First-principles data

- zinc hafnium nitride (ZnHf3N2) (P6_3/mmc): DFT-r2SCAN plasma frequency 3.46 eV, rms Fermi velocity 3.54 ×10⁵ m/s, resistivity times mean free path 15.8 ×10⁻¹⁶ Ω m², lowest plasma frequency 3.43 eV, highest plasma frequency 3.47 eV, resistivity times mean free path along best axis 15.0 ×10⁻¹⁶ Ω m²
- rubidium europium antimonide (RbEuSb) (P4/nmm): r2SCAN+rVV10 magnetisation 0.63 T
- Mn3Cr2V(PO4)6 (P1): r2SCAN+U elastic constant (C24) 0.9 GPa, elastic constant (C25) -19.6 GPa, elastic constant (C26) -13.2 GPa, elastic constant (C34) -10.3 GPa, elastic constant (C35) -17.3 GPa, elastic constant (C36) -12.3 GPa
- Mg6PdSn2 (P-62m), 119Sn Mössbauer spectrum: DFT-r2SCAN isomer shift against CaSnO3 or SnO2 (Sn) 2.11 mm/s, quadrupole splitting (Sn) -1.78 mm/s, field gradient Vzz (Sn) 21.5 ×10²¹ V/m², field gradient's asymmetry (Sn) 0.00